Simulation summary

| Compound | System | Method | Remark | Result |
|---|---|---|---|---|
| single Al atom inserted into an amorphous SiCN:H network with 39 at.% H | charge +1, Fermi level at the gap centre, ⟨lowest-energy site⟩ averaged over the simulation cells | r2SCAN | not checked against measurements; the glass is a bond-switching model; the glass settled further in some cells | heat of solution relative to bulk Al 0.33 eV; solution energy relative to a free Al atom -3.26 eV |
| zinc-blende AlAs | carbon on the aluminum site, charge 0, 1 unpaired e⁻, defect conc. 1E20/cm³ | r2SCAN + T-matrix and Boltzmann transport | this method missed its lab check; leaves out scattering by the defect's spin or reorientation; the change in the bonds probably reaches beyond the atoms calculated | lattice thermal conductivity at 300 K with a boundary scattering length of 20 nm 7.77 W m-1 K-1; lattice thermal conductivity at 300 K with a boundary scattering length of 100 nm 18.3 W m-1 K-1; lattice thermal conductivity at 300 K with a boundary scattering length of 1000 nm 36.0 W m-1 K-1 |